| formula | case | method | remark | result |
|---|---|---|---|---|
| Al(CH3)2* + CuI* → Al(CH3)2I* + Cu* on θ-CuAl2(001) (Al termination) | - | harmonic transition-state theory on rev-vdW-DF2 | this method missed its lab check on barriers; the surface itself rearranges | common logarithm of the rate constant of the back reaction in s⁻¹ per site, at 300 °C and unit coverages 6.3 |
| reaction Ru(cymene)(chd)* → Ru(cyclo[C(C(CH3)2)CHCHC(CH3)CHCH])(chd)* + H* on Ru(0001) | chd: 1,3-cyclohexadiene, cymene: p-cymene | harmonic transition-state theory on RPBE//rev-vdW-DF2 | a bond is so stretched that an adsorbate may be little more than its pieces | common logarithm of the rate constant of the back reaction in s⁻¹ per site, at 300 °C and unit coverages -2.3 |
| MoHOCl2(ads) → MoOCl2(ads) + H(ads) on the Mo(110) surface | - | harmonic transition-state theory on r2SCAN+rVV10//rev-vdW-DF2 | the same calculation in rev-vdW-DF2 missed its lab check on barriers; only an estimate, as no saddle converged | common logarithm of the rate constant of the back reaction in s⁻¹ per site, at 300 °C and unit coverages 11.4 |
| reaction Ti(C2H5)CpCl2* + H* → TiCpCl2* + C2H6* on Al-terminated Al3Ti(110) | - | harmonic transition-state theory on optB88-vdW//rev-vdW-DF2 | the same calculation in rev-vdW-DF2 missed its lab check on barriers; the barrier may be far too high, as the path may not begin at the reactant's lowest pose; the path may not begin at the reactant's pose | common logarithm of the rate constant of the back reaction in s⁻¹ per site, at 300 °C and unit coverages -6.7 |
| Si3H8* fragmentation step giving SiH3SiH2* + SiH3* on a NiSi(111) slab with an Ni/Si mixed termination | - | harmonic transition-state theory on RPBE//rev-vdW-DF2 | - | common logarithm of the rate constant of the back reaction in s⁻¹ per site, at 300 °C and unit coverages -8.1; log10 of the reaction probability per gas-surface collision at 300 °C -15.4 |
| reaction RhCp(CO)2* + O* → RhCp(CO)* + CO2* on Rh(211) | - | harmonic transition-state theory on r2SCAN+rVV10//rev-vdW-DF2 | the same calculation in rev-vdW-DF2 missed its lab check on barriers; the saddle is only one stage's, and another may be higher; the barrier may be far too high, as the path may not begin at the reactant's lowest pose; DFT didn't follow the whole path; the slab's lower magnetic state isn't used | common logarithm of the rate constant of the back reaction in s⁻¹ per site, at 300 °C and unit coverages 1.7 |
| Ru(C2H4)Cl3* dissociation to RuCl3* + C2H4* on RuAl(100)-Al | - | harmonic transition-state theory on optB88-vdW//rev-vdW-DF2 | the same calculation in rev-vdW-DF2 missed its lab check on barriers; a bond is so stretched that an adsorbate may be little more than its pieces | common logarithm of the rate constant of the back reaction in s⁻¹ per site, at 300 °C and unit coverages 7.7 |
| decomposition of chemisorbed or physisorbed AlClI3 to surface-bound AlI3 and Cl on Al/Ni-terminated NiAl(110) | - | harmonic transition-state theory on r2SCAN+rVV10//rev-vdW-DF2 | the same calculation in rev-vdW-DF2 missed its lab check on barriers; no saddle was found on the path | common logarithm of the rate constant of the back reaction in s⁻¹ per site, at 300 °C and unit coverages 12.5 |
| surface reaction TaBr* + H* → Ta* + HBr* on the Al-terminated Al3Ta(110) surface | - | harmonic transition-state theory on rev-vdW-DF2 | this method missed its lab check on barriers | common logarithm of the rate constant of the back reaction in s⁻¹ per site, at 300 °C and unit coverages 12.3 |
| reaction Hf(N(CH3)2)* + H* → Hf* + HN(CH3)2* on Si-terminated HfSi(210) (axes b < c < a) | - | harmonic transition-state theory on RPBE//rev-vdW-DF2 | only an estimate, as no saddle converged | common logarithm of the rate constant of the back reaction in s⁻¹ per site, at 300 °C and unit coverages 6.6 |
| reaction Mo(N(CH3)2)2(NH3)* → Mo(N(CH3)2)2* + NH3* on Mo/N-terminated β-Mo2N(001) | - | harmonic transition-state theory on RPBE//rev-vdW-DF2 | the program warned about an electronic state | common logarithm of the rate constant of the back reaction in s⁻¹ per site, at 300 °C and unit coverages 7.1 |
| CCHCHCHC* dissociation to CHCHC* + CHC* on NiSi2(111)-Si | - | harmonic transition-state theory on optB88-vdW//rev-vdW-DF2 | the same calculation in rev-vdW-DF2 missed its lab check on barriers; the surface itself rearranges; a lower minimum than the products' lies just after the saddle | common logarithm of the rate constant of the back reaction in s⁻¹ per site, at 300 °C and unit coverages 5.3 |
| Langmuir–Hinshelwood step Si2H6* + I* → SiH3SiH2* + HI* on the Si-terminated (10-11) plane of hexagonal-phase MoSi2 | - | harmonic transition-state theory on optB88-vdW//rev-vdW-DF2 | the same calculation in rev-vdW-DF2 missed its lab check on barriers; a bond is so stretched that an adsorbate may be little more than its pieces; the surface itself rearranges | common logarithm of the rate constant of the back reaction in s⁻¹ per site, at 300 °C and unit coverages 6.1 |
| CH3CH2OH* + F* → CH3CH2O* + HF* on W(110) | - | harmonic transition-state theory on r2SCAN+rVV10//rev-vdW-DF2 | the same calculation in rev-vdW-DF2 missed its lab check on barriers | common logarithm of the rate constant of the back reaction in s⁻¹ per site, at 300 °C and unit coverages 9.9 |
| the reaction SiF2I2* → SiF2I* + I* on Ni-terminated δ-Ni2Si(100) (axes b < a < c) | - | harmonic transition-state theory on rev-vdW-DF2 | this method missed its lab check on barriers; a bond is so stretched that an adsorbate may be little more than its pieces | common logarithm of the rate constant of the back reaction in s⁻¹ per site, at 300 °C and unit coverages -7.3 |
| the reaction TiBr4* + AlH3* → AlH3Br* + TiBr3* on Al-terminated γ-TiAl(110) | - | harmonic transition-state theory on optB88-vdW//rev-vdW-DF2 | the same calculation in rev-vdW-DF2 missed its lab check on barriers; a bond is so stretched that an adsorbate may be little more than its pieces; a lower path, on which other bonds change too, may exist | common logarithm of the rate constant of the back reaction in s⁻¹ per site, at 300 °C and unit coverages 2.0 |
| conversion of adsorbed CCHC to adsorbed CHC plus an adsorbed C atom on the (131) surface of C54-type TiSi2 (Si/Ti-terminated, a < b < c) | - | harmonic transition-state theory on optB88-vdW//rev-vdW-DF2 | the same calculation in rev-vdW-DF2 missed its lab check on barriers; the surface itself rearranges; the barrier may be too low, as DFT didn't follow the whole path | common logarithm of the rate constant of the back reaction in s⁻¹ per site, at 300 °C and unit coverages 4.8 |
| the reaction PtCl2(CO)2* + SiCl3* → PtCl(CO)2* + SiCl4* on Si-terminated PtSi(011) (axes b < a < c) | - | harmonic transition-state theory on r2SCAN+rVV10//rev-vdW-DF2 | the same calculation in rev-vdW-DF2 missed its lab check on barriers; a bond is so stretched that an adsorbate may be little more than its pieces; further bonds break past the saddle | common logarithm of the rate constant of the back reaction in s⁻¹ per site, at 300 °C and unit coverages 10.6 |
| the reaction CCCCC* → CCCC* + C* on Al/Sc-terminated Al3Sc(111) | - | harmonic transition-state theory on r2SCAN+rVV10//rev-vdW-DF2 | the same calculation in rev-vdW-DF2 missed its lab check on barriers; an adsorbed atom has sunk below the surface | common logarithm of the rate constant of the back reaction in s⁻¹ per site, at 300 °C and unit coverages -0.2 |
| Al(CH3)2Cl2* fragmentation step giving Al(CH3)Cl2* + CH3* on a CoAl(110) slab with an Al/Co mixed termination | - | harmonic transition-state theory on rev-vdW-DF2 | this method missed its lab check on barriers; the barrier may be too low, as DFT didn't follow the whole path; no saddle, as the path falls straight to the products | common logarithm of the rate constant of the back reaction in s⁻¹ per site, at 300 °C and unit coverages 9.5 |
| conversion of H2O* + O* into 2 OH* on the Ni(111) slab | - | harmonic transition-state theory on r2SCAN+rVV10//rev-vdW-DF2 | the same calculation in rev-vdW-DF2 missed its lab check on barriers | common logarithm of the rate constant of the back reaction in s⁻¹ per site, at 300 °C and unit coverages 6.2 |
| adsorbed HF + adsorbed O → adsorbed OH + adsorbed F over Co(0001) | - | harmonic transition-state theory on r2SCAN+rVV10//rev-vdW-DF2 | the same calculation in rev-vdW-DF2 missed its lab check on barriers | common logarithm of the rate constant of the back reaction in s⁻¹ per site, at 300 °C and unit coverages 4.6 |
| elementary step CH2NH* + * → CH2* + NH* on tetragonal WSi2(112) with Si termination | - | harmonic transition-state theory on r2SCAN+rVV10//rev-vdW-DF2 | the same calculation in rev-vdW-DF2 missed its lab check on barriers; the surface itself rearranges | common logarithm of the rate constant of the back reaction in s⁻¹ per site, at 300 °C and unit coverages -4.7 |
| the reaction SiH3SiHSiH3* → SiH3SiH* + SiH3* on Si-terminated ZrSi2(021) (axes c < a < b) | - | harmonic transition-state theory on optB88-vdW//rev-vdW-DF2 | the same calculation in rev-vdW-DF2 missed its lab check on barriers; a bond is so stretched that an adsorbate may be little more than its pieces; an earlier saddle may be higher | common logarithm of the rate constant of the back reaction in s⁻¹ per site, at 300 °C and unit coverages 2.2 |